| formula | system | functional | remark | result |
|---|---|---|---|---|
| ZnO (P63mc) with V on 2.78% of the Zn sites (1.2×10²¹ cm⁻³) | periodic array of neutral dopants, at the undoped r2SCAN lattice, no spin-orbit coupling | HSE06 on r2SCAN geometries | this method missed its lab check | cc component of the optical mass tensor for undoped host bands rigidly filled to the same electron density 0.435 m_e; optical effective mass for E ⊥ c (pure host, rigid bands, equal electron count) 0.453 m_e |
| 2H-MoSe2:Re (P63/mmc, [Re] = 6.7×10²⁰ cm⁻³, 4.17% of Mo sites) | bulk layered material, ordered neutral dopants, lattice constants fixed at pristine r2SCAN+rVV10 values, SOC neglected | HSE06 on r2SCAN+rVV10 geometries | this method missed its lab check | cc component of the optical mass tensor for undoped host bands rigidly filled to the same electron density 0.558 m_e; optical effective mass for E ⊥ c (pure host, rigid bands, equal electron count) 0.662 m_e |
| 2H-WSe2:Br (P63/mmc, [Br] = 6.7×10²⁰ cm⁻³, 2.08% of Se sites) | bulk layered material, ordered neutral dopants, lattice constants fixed at pristine r2SCAN+rVV10 values, SOC neglected | LAK on r2SCAN+rVV10 geometries | the same calculation in HSE06 missed its lab check | cc component of the optical mass tensor for undoped host bands rigidly filled to the same electron density 0.529 m_e; optical effective mass for E ⊥ c (pure host, rigid bands, equal electron count) 0.589 m_e |
| InN (P63mc) with Te on 2.78% of the N sites (8.9×10²⁰ cm⁻³) | periodic array of neutral dopants, at the undoped r2SCAN lattice, no spin-orbit coupling | LAK on r2SCAN geometries | the same calculation in HSE06 missed its lab check | cc component of the optical mass tensor for undoped host bands rigidly filled to the same electron density 0.391 m_e; optical effective mass for E ⊥ c (pure host, rigid bands, equal electron count) 0.425 m_e |
| heavily Cd-doped γ-InSe (R3m), [Cd] = 5.3×10²⁰ cm⁻³ (3.12% of In sites) | bulk, neutral dopants in a periodic supercell, site with 3 Se and 1 In neighbors below the layer midplane (along z), pristine r2SCAN+rVV10 lattice constants, 3m site symmetry, SOC neglected | LAK on r2SCAN+rVV10 geometries | the same calculation in HSE06 missed its lab check; another form is close in energy, and other methods may prefer it | optical (conductivity) effective mass of holes in the c direction (undoped host, RBA, same carrier density) 0.254 m_e; optical effective mass perpendicular to the c axis of the undoped host in the rigid-band approximation at the same hole concentration 1.41 m_e |
| P6_3mc ZnO with a substitutional Nb_Zn concentration of 5.9×10²⁰ cm⁻³ (1.39% of Zn sites) | supercell with periodic neutral dopants, lattice constants from r2SCAN for the undoped host, m site, no spin-orbit | LAK on r2SCAN geometries | the same calculation in HSE06 missed its lab check; another form is close in energy, and other methods may prefer it | cc component of the optical mass tensor for undoped host bands rigidly filled to the same electron density 0.458 m_e; optical effective mass for E ⊥ c (pure host, rigid bands, equal electron count) 0.475 m_e |
| heavily Zn-doped Si3Ge (P-4m2) with 6.25% substitution on the Ge sublattice (7.5×10²⁰ cm⁻³) | ordered alloy, periodic dopants in charge state q = 0, undoped lattice parameters from r2SCAN, w/o SOC | LAK on r2SCAN geometries | the same calculation in HSE06 missed its lab check | optical (conductivity) effective mass of holes in the c direction (undoped host, RBA, same carrier density) 0.390 m_e; optical effective mass perpendicular to the c axis of the undoped host in the rigid-band approximation at the same hole concentration 0.388 m_e |